First-principles data

Ti2Mo2CN3 in P3m1, -1.5% uniaxial strain along [0001]
functional: optB88-vdW
remark: doubtful
density of states within about 0.2 eV of the Fermi level: 0.625 states/eV per atom
spin polarisation near the Fermi level: -9.98 %
largest spin moment on one atom: 0.461 μB

hexagonal HfTaNi6 in P-6m2
functional: MS2
density of states within about 0.2 eV of the Fermi level: 0.468 states/eV per atom

orthorhombic CaSn in Cmcm
functional: SCAN
density of states within about 0.2 eV of the Fermi level: 0.447 states/eV per atom

tetragonal ErNbS4 in I-4m2
functional: PBE
density of states within about 0.2 eV of the Fermi level: 3.226 states/eV per atom

B19 MoIr in Pmma, +2% uniaxial strain along [010]
functional: r2SCAN+rVV10
density of states within about 0.2 eV of the Fermi level: 0.665 states/eV per atom
mean Fermi velocity: 5.738 10⁵ m/s

L12 TaCo3 in Pm-3m
functional: SCAN
density of states within about 0.2 eV of the Fermi level: 0.630 states/eV per atom
mean Fermi velocity: 3.229 10⁵ m/s

cubic nickel monogermanide in Pm-3m
functional: SCAN
density of states within about 0.2 eV of the Fermi level: 0.430 states/eV per atom
mean Fermi velocity: 7.259 10⁵ m/s

trigonal PbSi2Ge3 in P3m1, ε_biax = +1.5% in the (0001) plane
functional: PBEsol
density of states within about 0.2 eV of the Fermi level: 0.141 states/eV per atom

tetragonal Ti4CP in I-4m2
functional: r²SCAN
density of states within about 0.2 eV of the Fermi level: 0.736 states/eV per atom

tetragonal Cu2PbTiO4 in I-4m2, pressure: 10 GPa
functional: PBE
remark: doubtful
density of states within about 0.2 eV of the Fermi level: 0.268 states/eV per atom

L12 MnPd3 in Pm-3m
functional: PBEsol
density of states within about 0.2 eV of the Fermi level: 0.968 states/eV per atom
mean Fermi velocity: 3.352 10⁵ m/s
spin polarisation near the Fermi level: -6.01 %
largest spin moment on one atom: 3.852 μB
experiment: MnPd3 (long-period Cu3Au-type superlattice, I4/mmm): ordered moment 4.1 μB (powder, for Mn, neutron diffraction)

InAuP2 in R3m
functional: revPBE
density of states within about 0.2 eV of the Fermi level: 0.545 states/eV per atom
mean Fermi velocity: 6.180 10⁵ m/s